- molecular O2 at an interstitial site in a-InGaZnO4 with a reduced density of 5.24 g/cm³, charge -1, as a superoxide ion, with O bonded to Zn at 2.02 Å, and O bonded to Zn at 2.04 Å, In at 2.45 Å: DFT (r2SCAN) (remark: a learned potential made the glass) bond length d(O-O) 1.323 Å, highest harmonic LVM wavenumber of the defect in a rigid host 1193 cm^-1, ⟨q_Bader⟩ of those O atoms -0.38 e
- [ReO3(OH)(H2O)] (solvent: water), distorted trigonal bipyramidal, singlet: ωB97M-V/SMD//B3LYP-D4 with no outer waters Re IAO atomic charge 2.25 e, mean intrinsic atomic orbital (IAO) charge per oxo group -0.67 e, sum of IAO atomic charges over the OH ligand -0.37 e, net charge on the water ligand from IAO population analysis 0.12 e, q_IAO(most positive H) 0.437 e
- the aqueous cleavage of the Ge-Ge bond of GeH(GeH3)F-GeH3 (a cluster model of germanium) by water, 3 further explicit waters, in pure water, associative path: ωB97M-V/SMD//B3LYP-D4 (remark: this method missed its lab check; no saddle was found, so a constrained structure stands in for it) Eel(TS1, Ge-O formation) − Eel(separated reactants) -20.8 kJ/mol
- the gas-phase dissociative electron attachment e⁻ + C6HF5 → C6F5 + H⁻, parent molecule: pentafluorobenzene: r2SCAN-D4//ωB97X-D3(BJ) (remark: not checked against measurements) 0 K thermochemical limit for the reaction 4.16 eV
- amorphous In-Zn oxide (In:Zn = 1:1), Zn atom (bonded to 4 O at 1.92 to 2.10 Å), defect-free, quenched sample 1: r2SCAN with semicore states (remark: such values missed their lab check; a learned potential made the glass) ⁶⁷Zn quadrupole coupling C_Q (eQV_zz/h) -20.5 MHz
- Ir [Fm-3m, cubic], P solute atom at an Ir lattice site, coherent TB on (111),: DFT (r2SCAN) Q_Bader(P), site nearest the fault plane 0.16 e, nearest-neighbor distance of P on the site nearest the fault plane 2.381 Å, Bader charge of P far from the fault 0.17 e, P nearest-neighbour distance far from the fault plane 2.432 Å, relaxation volume at a bulk-like site far from the fault plane 0.0 Å3
- amorphous HfO2 with 6.7×10¹⁴ OH/cm², reaction MoCl5 → MoCl4* + Cl*, 1.19 nm² cell: HSE06-D3(BJ)//r2SCAN+rVV10 (remark: not checked against measurements; one patch of a glass that a learned potential made; other bonds change too) reaction energy to the adsorbed products, relative to the separated reactants -4.03 eV
- ZnTe [F-43m, cubic], Si atom occupying a Zn lattice site, with the pure elements as reservoirs: rev-vdW-DF2 with HSE06 band edges (remark: not checked against measurements) ΔHf (EF = E_VBM + Eg/2) 2.36 eV, thermodynamically stable charge state at EF = E_VBM + Eg/2 0.00 e
- gas-phase reaction ReI2 → ReI + I: ωB97M-V//PBE0-D3(BJ) (remark: a ground state's spin is unsure) reaction enthalpy for bond cleavage at 298 K 316.9 kJ/mol, G(products) − G(reactants) at 298 K and 1 bar 278 kJ/mol, G(products) − G(reactants) at 500 K and 1 bar 249 kJ/mol, G(products) − G(reactants) at 700 K and 1 bar 220 kJ/mol
- gaseous Ge(NHMe)4⁺, doublet, cation of: tetrakis(methylamino)germane: ωB97X-D3(BJ) length of the shortest bond between central Ge and ligand N 1.784 Å, center-to-ligand d_max(Ge–N) 1.994 Å, θ_min(N–Ge–N) 99 °, widest N–Ge–N angle 122 °
- gaseous Pd(O2CH)2⁻, doublet, anion of: bis(formato)palladium: ωB97X-D3(BJ) zero point energy (ZPE) 1.238 eV
- gas-phase DEA channel TaCl5(NH3) + e⁻ → TaCl5⁻ + NH3: r2SCAN-D4//ωB97X-D3(BJ) (remark: not checked against measurements) 0 K thermochemical limit for the reaction -1.18 eV